Simulation summary

A neutral Sn vacancy in ZrCu2Sn (P63/mmc) (32-atom cell, from the pure elements) was studied in SOGGA (remark: doubtful: it includes the strain energy of another functional's geometry), where its formation energy equals 2.87 eV. The (110) facet of Mo-Ir compound MoIr (P4/mmm, tetragonal) (3.9 Å thick film) was studied in HSE06, where its work function equals 4.52 eV. Within SevenNet-0 (machine-learned potential), Co3Si2Ge2 (Cm, monoclinic) is found to have a shear modulus (Hill average) of 39.03 GPa, a Young's modulus (Hill average) of 107.0 GPa, a highest zone-centre vibration of the computed cell of 350.9 cm⁻¹, a Poisson's ratio (Hill average) of 0.370, a longitudinal speed of sound in a polycrystal of 5.312 km/s and a transverse speed of sound in a polycrystal of 2.409 km/s. Within HSE06, Ni2In3Sb (Fmm2) is found to have a calculated band gap of 0.00 eV. Within HSE06, the point defect Ni_Pd in Hf-Pd-Cu-In compound HfPdCuIn (F-43m, cubic) (1/8 substitution) is found to have a substitution energy of 0.82 eV. Within SevenNet-0 (machine-learned potential), ordered AgInS1.5Te0.5 (C2, monoclinic) is found to have a shear modulus (Hill average) of 11.05 GPa, a Young's modulus (Hill average) of 30.53 GPa and a Poisson's ratio (Hill average) of 0.382. Within r2SCAN, NbPtB (niobium platinum boride) (Cmcm, orthorhombic) is found to have a density of states within about 0.4 eV of the Fermi level of 0.379 states/eV per atom. The (11-20) surface of Ag3Cu (R-3m) (12.7 Å film) was studied in HSE06, where its calculated band gap equals 0.00 eV. Ca3SO5 (Imm2, orthorhombic) was studied in r2SCAN, where its shear modulus (Hill average) equals 36.43 GPa, its Young's modulus (Hill average) equals 94.46 GPa, its Poisson's ratio (Hill average) equals 0.296, its longitudinal speed of sound in a polycrystal equals 6.493 km/s, its transverse speed of sound in a polycrystal equals 3.493 km/s and its elastic Debye temperature equals 477.8 K. The (010) surface of Au3In2Sb (Cmcm) (11.1 Å film) was studied in r2SCAN, where its mean distance to the nearest neighbour equals 2.791 Å, its distance between the film's outermost nuclei equals 9.875 Å and its shortest distance between two atoms equals 2.705 Å. τ-Co23B6 was studied in mBEEF, where its density of states within about 0.4 eV of the Fermi level equals 0.834 states/eV per atom, its spin polarisation near the Fermi level equals -57.51 % and its largest spin moment on one atom equals 2.156 μB. Within HSE06, a neutral He interstitial in Cd2Sn2AsSb3 (C2) (32-atom cell, from the pure elements) (remark: doubtful: it includes the strain energy of another functional's geometry) is found to have a formation energy of 0.44 eV.